We ran DFT-PBE on a (111) film of Nb (about 10 Å thick, with Au for the outermost Nb) (remark: doubtful) and found that its density of states within about 0.2 eV of the Fermi level is 1.073 states/eV per atom. We ran DFT-PBE on the hexagonal Sc$_4$InGa(11$\bar{2}$0) surface (space group P$\bar{6}$m2, hexagonal) (9.9 Å film) and found that its density of states within about 0.2 eV of the Fermi level is 1.264 states/eV per atom. We ran revPBE on LaHg2 (space group P6/mmm) and found that its density of states within about 0.2 eV of the Fermi level is 0.696 states/eV per atom and its mean Fermi velocity is 5.488 10⁵ m/s. When a (001)-oriented slab of lanthanum dicarbide (LaC$_2$) (about 13 Å thick, with I for the outermost C) is calculated with DFT-PBEsol, the density of states within about 0.2 eV of the Fermi level is 0.317 states/eV per atom. We ran DFT-PBEsol on a (100)-oriented slab of AgIn (about 7 Å thick (on the ordered crystal's own axes), with Sn for the outermost In) (remark: doubtful) and found that its density of states within about 0.2 eV of the Fermi level is 0.560 states/eV per atom. We ran DFT (LDA) on the (100) surface of Pd2GeSi (space group Pmn21) (5.2 Å film) and found that its density of states within about 0.2 eV of the Fermi level is 0.373 states/eV per atom. We ran DFT (LDA) on TiSnS4 (space group P2/m) and found that its density of states within about 0.2 eV of the Fermi level is 0.190 states/eV per atom. When a (110)-oriented slab of gallium bismuthide (GaBi) (about 11 Å thick) is calculated with DFT-PBE (remark: doubtful), the density of states within about 0.2 eV of the Fermi level is 0.051 states/eV per atom. We ran DFT-PBEsol on a (001)-oriented slab of indium (In) (about 11 Å thick, with Sn for the outermost In) (remark: doubtful: the k-mesh, or the interpolation on it, may be too coarse) and found that its density of states within about 0.2 eV of the Fermi level is 0.495 states/eV per atom. When hexagonal NbMoN$_2$ (space group P$\bar{6}$m2, hexagonal) is calculated with DFT-PBEsol, the density of states within about 0.2 eV of the Fermi level is 0.439 states/eV per atom and the mean Fermi velocity is 4.028 10⁵ m/s. When the rhombohedral TlIn(11$\bar{2}$0) surface (space group R$\bar{3}$m, rhombohedral) (10.4 Å film) is calculated with DFT-r2SCAN, the density of states within about 0.2 eV of the Fermi level is 0.601 states/eV per atom. We ran DFT-r2SCAN on the tetragonal ThRu$_2$Ge$_2$(100) surface (space group I4/mmm, tetragonal) (4.2 Å film) and found that its density of states within about 0.2 eV of the Fermi level is 0.822 states/eV per atom. We ran DFT-PBE on the orthorhombic MoFeP(100) surface (space group Pnma, orthorhombic) (5.9 Å film) (remark: doubtful) and found that its density of states within about 0.2 eV of the Fermi level is 1.477 states/eV per atom. We ran DFT (LDA) on the rhombohedral PbSiGe$_2$(11$\bar{2}$0) surface (space group R3m, rhombohedral) (12.7 Å film) and found that its density of states within about 0.2 eV of the Fermi level is 0.315 states/eV per atom. We ran DFT-PBEsol on the monoclinic InGaSb$_2$(010) surface (space group Cm, monoclinic) (5.7 Å film) (remark: doubtful) and found that its density of states within about 0.2 eV of the Fermi level is 0.388 states/eV per atom. When the tetragonal TiZrN$_2$(110) surface (space group P4/mmm, tetragonal) (11.0 Å film) is calculated with DFT-r2SCAN, the density of states within about 0.2 eV of the Fermi level is 0.433 states/eV per atom.